According to HSE06 hybrid DFT, Ba3Sr9Bi4Br12 in Pmmm, No. 47 has a theoretical band gap of 1.72 eV. At the HSE06 hybrid DFT level, CsLiHfSe3 in Cmcm, No. 63 shows a theoretical band gap of 1.89 eV. At the HSE06 hybrid DFT level, a neutral oxygen vacancy (V_O) in InGeAsO6 in P312, No. 149 (oxygen-rich environment) shows a defect formation energy of 4.16 eV. At the DFT (PBEsol) level, K5As4 in C2/m, No. 12 shows a shear modulus of 12 GPa and a Young's modulus of 30 GPa. According to r2SCAN meta-GGA, La2CdAs4 in P2_1, No. 4 has a bulk modulus of 63 GPa. According to r²SCAN+D4, Hf2TaSe6 in P-31m, No. 162 has a theoretical band gap of 0.00 eV. According to r²SCAN+rVV10, CaWMo2S4 in P-1, No. 2 has a volume of 19.0 Å³/atom. At the r²SCAN+rVV10 level, indium nitride in Pm-3n, No. 223 shows an energy of formation of 0.02 eV/atom. Experimentally, InN (P63mc) has a formation enthalpy of -4.8 kcal/mol (298 K).